Computed values

At the DFT-r2SCAN level, Zr3CTe [Cmcm] shows a formation energy from the elements of -0.90 eV atom⁻¹.
At the r²SCAN+rVV10 level, Cs4ICl3 [P4/mmm] shows a bulk modulus of 19 GPa.